- HfZr₂GeO₈ (#121), temperature: 300: r²SCAN r2SCAN-BTE phonon thermal conductivity at 300 K, maximised over all directions 5.28 W m⁻¹ K⁻¹, direction-averaged phonon thermal conductivity of the isotopically pure crystal at 300 K from the Boltzmann transport equation with r2SCAN 4.97 W m⁻¹ K⁻¹, τ_4ph⁻¹/τ_tot⁻¹ for heat-carrying modes (r2SCAN-BTE, T = 300 K) 7.5 %, phonon mean free path at 50% cumulative lattice thermal conductivity at 300 K (BTE, r2SCAN) 14.4 nm, κL along a at 300 K (BTE, r2SCAN) 5.28 W m⁻¹ K⁻¹, r2SCAN lattice thermal conductivity κL in the b direction at 300 K from the phonon Boltzmann equation 5.28 W m⁻¹ K⁻¹